According to HISS, the (110) surface of Pt2Ni8Ga [C2/m] (6.9 Å film) has a magnetization M of 0.7 μ_B/atom.

At the GGA-PBEsol level, Te3Se8IO3 [P1, triclinic] (dopants far apart) (remark: doubtful: the reference from which the result counts may be unsound) shows a pairwise interaction energy ΔE_int (positive = repulsive) of -0.574 eV.